{"compound": "ZnSbBiO", "space_group": "No. 129", "system": "at 3 GPa", "method": "PBEsol", "DOS near E_F (about ±0.2 eV) [states/eV per atom]": 0.276}
{"compound": "Fe", "space_group": "No. 225", "method": "PBE", "remark": "doubtful", "DOS near E_F (about ±0.2 eV) [states/eV per atom]": 1.740, "mean Fermi speed [10⁵ m/s]": 3.532}
{"compound": "hexagonal YPdAl", "method": "PBE", "DOS near E_F (about ±0.2 eV) [states/eV per atom]": 0.682}
{"compound": "Co₂ZrSi₂", "space_group": "No. 139", "system": "+1.5% uniaxial strain along [001]", "method": "PBE", "DOS near E_F (about ±0.2 eV) [states/eV per atom]": 0.510, "strain energy E_s [meV per atom]": 2.306, "uniaxial stress σ (positive in tension) [GPa]": 3.835}
{"compound": "B2 RuAl", "space_group": "Pm-3m", "method": "r²SCAN+rVV10", "DOS near E_F (about ±0.2 eV) [states/eV per atom]": 0.753, "mean Fermi speed [10⁵ m/s]": 5.844, "Drude ħω_p (rms average over x, y and z) [eV]": 8.038, "direction-averaged ρλ [10⁻¹⁶ Ω m²]": 5.540}
{"compound": "hexagonal MoP", "system": "+1.6% uniaxial strain along [0001]", "method": "optB88-vdW", "DOS near E_F (about ±0.2 eV) [states/eV per atom]": 0.404, "mean Fermi speed [10⁵ m/s]": 6.032, "strain energy E_s [meV per atom]": 4.548, "uniaxial stress σ (positive in tension) [GPa]": 5.929}
{"compound": "Mn₆ZnGeC₂", "space_group": "No. 123", "method": "PW91", "DOS near E_F (about ±0.2 eV) [states/eV per atom]": 0.761, "DOS spin polarization near E_F [%]": -45.36, "highest spin moment of any atom [Bohr magnetons]": 2.325}
{"compound": "AgTlTe2", "space_group": "I-4m2", "method": "PBE+SOC", "DOS near E_F (about ±0.2 eV) [states/eV per atom]": 0.372, "mean Fermi speed [10⁵ m/s]": 7.784}
{"compound": "In₃O₄Br", "space_group": "No. 123", "system": "at 8 GPa", "method": "PBEsol", "remark": "doubtful", "DOS near E_F (about ±0.2 eV) [states/eV per atom]": 0.205}
{"compound": "HfN", "space_group": "No. 194", "system": "-3% biaxial strain in the (0001) plane", "method": "LDA", "DOS near E_F (about ±0.2 eV) [states/eV per atom]": 0.289}
{"compound": "Cd2PF", "space_group": "R-3m", "system": "at 10 GPa", "method": "PBEsol", "remark": "doubtful", "DOS near E_F (about ±0.2 eV) [states/eV per atom]": 0.031}
{"compound": "Si₂C₃", "space_group": "No. 166", "method": "rev-vdW-DF2", "DOS near E_F (about ±0.2 eV) [states/eV per atom]": 0.203}